DFT results

hexagonal Ag1 Sn1 Y1 (11-20) in P-62m, #189 | r²SCAN | surface formation energy 1.19 J m⁻²
tetragonal In7 Se16 Te4 Tl1 in I-4, #82 | G0W0 with spin-orbit coupling | calculated band gap 1.99 eV
Ca2V2O7 in P-1, (001) surface, another cut | r²SCAN | surface formation energy 0.63 J m⁻²
trigonal In1 Si1 Te3 in P-31m, #162, scheme: MBD-FI, parts: layers | HSE06+TS (on r²SCAN+rVV10's structures) | HSE06+TS exfoliation energy 17.9 meV/Å²